| crystal | case | method | remark | harmonic frequency ω [1/cm] |
|---|---|---|---|---|
| a-SiO2 (4.1 OH/nm²) | band of the rock of CH3 bonded to Si (the 2nd highest in wavenumber of 3 such; one mode per cell) at the reacting site after the step O-H* + SiMe3(NMe2) → O-SiMe2(NMe2)* + CH4, 1.5 nm² surface cell | DFT (PBEsol) | such values missed their lab check in r2SCAN+rVV10; one small patch, and a learned potential made the glass; the product may have lower forms | 715 |